DFT (r2SCAN) run on FeMn2S3 (#129) finished: shear modulus G = 38 GPa, Young's modulus of elasticity = 95 GPa
DFT (r2SCAN) run on MgNi2Ti (#225), (311) facet, NM calculation finished: surface formation energy = 1.90 J/m^2